We ran r²SCAN on TlCdO(PO<sub>4</sub>) (space group C2/c, monoclinic) and found that its m<sub>h</sub>* (∥ b) is 1.3 mₑ, its effective mass of holes at an angle of 2° to [101] is 1.7 mₑ and its effective mass of holes at an angle of 3° to [10−1] is 3.4 mₑ.

When the 121Sb Mössbauer parameters of Ba<sub>5</sub>Ga<sub>2</sub>Sb (space group I4/mcm, tetragonal) is calculated with r²SCAN, the Sb Mössbauer isomer shift with respect to InSb is 1.12 mm/s, the e²qQ for Sb is -2.46 mm/s, the main component V<sub>zz</sub> of the EFG tensor at Sb is 5.60 ×10²¹ V/m² and the EFG asymmetry parameter η at the Sb site is 0.00.

We ran r²SCAN on CaAgAl (space group P-6m2) and found that its atomic volume is 22.9 A^3/atom.

We ran r²SCAN on LaRu2Zn3 (space group P6/mmm) and found that its ħω_p is 4.05 eV, its Fermi velocity v<sub>F</sub> (rms) is 4.23 ×10⁵ m/s, its product of electrical resistivity ρ and carrier mean free path λ is 14.2 ×10⁻¹⁶ Ω m², its min. plasma freq. is 2.81 eV, its ω<sub>p</sub>,max is 5.78 eV and its ρλ product along the best axis is 7.43 ×10⁻¹⁶ Ω m².

We ran r²SCAN+rVV10 on CaInP (space group P4/nmm) and found that its Im ε<sub>inter</sub> at ħω = 3 eV is 7.1 and its Im ε<sub>inter</sub> at ħω = 5 eV is 8.6.

When Ca<sub>4</sub>Fe<sub>3</sub>CrO<sub>10</sub> (space group P2<sub>1</sub>/c, monoclinic) is calculated with r²SCAN, the AFM–PM transition temperature T<sub>N</sub> is 334 K, the T<sub>MF</sub> is 728 K, the Curie–Weiss θ is -698 K, the width of the magnon spectrum is 95 meV, the maximum spin wave speed c<sub>max</sub> is 26 km/s and the smallest spin wave velocity is 10 km/s.

We ran r²SCAN on L10 VPt and found that its product of resistivity and electron mean free path along the least favourable axis is 10.6 ×10⁻¹⁶ Ω m².

We ran r²SCAN on Cs<sub>3</sub>Rb<sub>3</sub>AlF<sub>8</sub> (space group R-3m, rhombohedral) and found that its 5p orbital population per Cs atom (occupied states) is 5.9, its occupied Cs 5p band center relative to the Fermi level is -10.87 eV, its 4p orbital population per Rb atom (occupied states) is 6.0, its occupied Rb 4p band center relative to the Fermi level is -13.26 eV, its 3p orbital population per Al atom (occupied states) is 0.5 and its occupied Al 3p band center relative to the Fermi level is -8.26 eV.

When BaGaN (space group Pmma, orthorhombic) is calculated with r²SCAN+rVV10, the Im ε<sub>inter</sub> at ħω = 3 eV is 4.6 and the Im ε<sub>inter</sub> at ħω = 5 eV is 5.7.

We ran HSE06 on Ca<sub>2</sub>CoPoO<sub>6</sub> (space group P2<sub>1</sub>/c, monoclinic) and found that its calculated lowest direct bandgap is 1.51 eV and its bandgap calculated with spin–orbit coupling (SOC) is 1.54 eV.

We ran r²SCAN+U on RbTlCoO<sub>3</sub> (space group P-1, triclinic) and found that its heat of formation is -1.13 eV atom⁻¹.

We ran r²SCAN+rVV10 shifted to the HSE06 gap on K<sub>2</sub>GaAlSe<sub>4</sub> (space group I-4, tetragonal) and found that its static index of refraction (electronic only) is 2.20, its high-frequency dielectric constant ε<sub>∞</sub> is 4.85, its 589 nm refractive index is 2.32, its optical anisotropy Δn in the long-wavelength limit is 0.137, its birefringence at a wavelength of 589 nm is 0.143 and its reciprocal dispersive power is 14.

We ran r²SCAN on Li<sub>6</sub>Nb<sub>2</sub>O<sub>7</sub> (space group P-1, triclinic) and found that its bulk modulus B<sub>0</sub> is 103 GPa.

We ran r²SCAN on Li<sub>5</sub>MnN<sub>4</sub> (space group Pmmn, orthorhombic) and found that its energy spacing of the two uppermost valence bands is 0.13 eV.

We ran r²SCAN on Ba<sub>2</sub>Au<sub>3</sub>Ga (space group Pmm2, orthorhombic) and found that its ⟨V<sub>Bader</sub>⟩(Ba) is 26.8 Å^3, its ⟨V<sub>Bader</sub>⟩(Au) is 30.7 Å^3 and its ⟨V<sub>Bader</sub>⟩(Ga) is 23.4 Å^3.

We ran HSE06 on C<sub>13</sub>H<sub>17</sub>FO<sub>3</sub>S (space group P2<sub>1</sub>, monoclinic) and found that its calculated lowest direct bandgap is 5.20 eV and its bandgap calculated with spin–orbit coupling (SOC) is 5.08 eV.

We ran r²SCAN on FrTaF<sub>6</sub> (space group R-3, rhombohedral) and found that its m<sub>e</sub>* in the ab plane is 26 mₑ and its electron effective mass along the c axis is 28 mₑ.

When C<sub>26</sub>H<sub>34</sub>I<sub>2</sub>N<sub>6</sub>Ni (space group P-1, triclinic) is calculated with r²SCAN+rVV10, the 2p orbital population per C atom (occupied states) is 2.9, the DOS-weighted average of E − E<sub>VBM</sub> over occupied C 2p states is -5.78 eV, the 5p orbital population per I atom (occupied states) is 5.4 and the DOS-weighted average of E − E<sub>VBM</sub> over occupied I 5p states is -1.82 eV.

When GdRuSi (space group P4/nmm, tetragonal) is calculated with r²SCAN, the elastic modulus c<sub>11</sub> is 217 GPa, the elastic modulus c<sub>12</sub> is 78.6 GPa, the elastic modulus c<sub>13</sub> is 56.9 GPa, the elastic modulus c<sub>33</sub> is 123 GPa, the elastic modulus c<sub>44</sub> is 44.9 GPa and the elastic modulus c<sub>66</sub> is 109 GPa.

When SrLaPdPt (space group Amm2, orthorhombic) is calculated with r²SCAN, the ⟨V<sub>Bader</sub>⟩(Sr) is 19.3 Å^3, the ⟨V<sub>Bader</sub>⟩(La) is 23.6 Å^3, the ⟨V<sub>Bader</sub>⟩(Pd) is 29.8 Å^3 and the ⟨V<sub>Bader</sub>⟩(Pt) is 31.6 Å^3.

We ran r²SCAN+rVV10 on Sb<sub>2</sub>Te<sub>2</sub>O<sub>7</sub> (space group C2/m, monoclinic) and found that its mean Bader charge on antimony atoms is 1.99 e, its mean Bader charge on tellurium atoms is 2.42 e and its mean Bader charge on oxygen atoms is -1.26 e.

We ran r²SCAN on Sr<sub>2</sub>ScZrO<sub>6</sub> (space group C2/m, monoclinic) and found that its 3d orbital population per Sc atom (occupied states) is 1.2, its occupied Sc 3d band center relative to the Fermi level is -2.16 eV, its 4d orbital population per Zr atom (occupied states) is 1.8, its occupied Zr 4d band center relative to the Fermi level is -2.61 eV, its 2p orbital population per O atom (occupied states) is 5.0 and its occupied O 2p band center relative to the Fermi level is -1.54 eV.

We ran r²SCAN on Ba<sub>2</sub>SrF<sub>8</sub> (space group C2/m, monoclinic) and found that its electron DOS effective mass is 9.0 mₑ, its CB effective density of states at 300 K is 6.8e+20 cm⁻³, its separation between the lowest conduction band and the next one of the same spin is 0.01 eV, its effective mass (holes) is 5.8 mₑ, its valence band DOS mass is 7.8 mₑ and its effective density of states in the valence band at 300 K is 5.5e+20 cm⁻³.

When Rb<sub>3</sub>LaPu<sub>2</sub>S<sub>6</sub> (space group C2/m, monoclinic) is calculated with r²SCAN+rVV10, the net spin moment is 0.83 μ_B/atom.

When Fe5RhIr6 (space group Cmmm) is calculated with r²SCAN, the D(E<sub>F</sub>) is 0.53 per eV per atom.

We ran r²SCAN on SrHf(AsO4)2 (space group C2/m) and found that its 2p orbital population per O atom (occupied states) is 5.0 and its DOS-weighted average of E − E<sub>VBM</sub> over occupied O 2p states is -2.25 eV.

When V<sub>14</sub>WAl (space group Cmmm, orthorhombic) is calculated with r²SCAN, the bulk modulus B<sub>0</sub> is 151 GPa.

We ran r²SCAN on YMgGe (space group I4/mmm, tetragonal) and found that its unscreened Drude plasma energy is 3.05 eV, its lowest unscreened intraband plasma energy over electric-field directions is 2.10 eV, its position of the lowest plasmon resonance is 14.56 eV, its solar absorptance of an opaque sample is 53 %, its VLT (10 nm film) is 31 % and its hyperbolic window width is 0.00 eV.

When La<sub>2</sub>CuAu<sub>3</sub>Si<sub>4</sub> (space group P-4m2, tetragonal) is calculated with r²SCAN, the reflectance trough wavelength is 690 nm and the reflectivity at the bottom of the spectral dip is 47 %.

When HfNb4S8 (space group P63/mmc) is calculated with r²SCAN, the 5d orbital population per Hf atom (occupied states) is 2.6, the 4d orbital population per Nb atom (occupied states) is 4.2, the DOS-weighted average of E − E<sub>VBM</sub> over occupied Nb 4d states is -3.68 eV, the 3p orbital population per S atom (occupied states) is 4.4 and the DOS-weighted average of E − E<sub>VBM</sub> over occupied S 3p states is -4.63 eV.

When InPS4 (space group P-42c) is calculated with r²SCAN+rVV10, the mean Bader charge on indium atoms is 1.39 e, the mean Bader charge on phosphorus atoms is 1.39 e and the mean Bader charge on sulfur atoms is -0.70 e.

We ran r²SCAN+rVV10 on PtBi<sub>3</sub>Te (space group P2<sub>1</sub>/m, monoclinic) and found that its unscreened Drude plasma energy is 3.07 eV, its lowest unscreened intraband plasma energy over electric-field directions is 2.08 eV, its position of the lowest plasmon resonance is 15.64 eV, its plasmonic quality factor −ε<sub>1</sub>/ε<sub>2</sub> at 633 nm is 0.11, its solar absorptance of an opaque sample is 38 % and its VLT (10 nm film) is 16 %.